DFT results

Within TASK on r2SCAN geometries, InGaZnO₄ (R3m) with [Ta_In] = 4.9×10²⁰ cm⁻³ (4% of all In sites) (periodically doped crystal, Ga and Zn segregated by layer, neutral dopants, cell held at the pristine r2SCAN size and shape, no spin-orbit interaction) (remark: the same calculation in HSE06 missed its lab check) is found to have a calculated Eg(charged) − Eg(neutral) for the undoped host with as many extra electrons in jellium of -0.027 eV, an absorption-edge upshift ΔE (undoped host + jellium, same electron concentration n) of 1.041 eV, an optical mass of the pristine host at the same free-electron density with compensating jellium of 0.417 m0 and an unscreened ωp of the jellium-compensated pristine host at equal electron concentration of 1.80 eV.
Within r2SCAN, Si-doped InSb (F-43m, 4.5×10²⁰ cm⁻³, 3.12% of In sites substituted) (periodic impurity array (q = 0), undoped r2SCAN+rVV10 latt. params., w/o SOC) (remark: the same calculation in HSE06 missed its lab check) is found to have a calculated Eg(charged) − Eg(neutral) for the undoped host with as many extra electrons in jellium of -0.002 eV.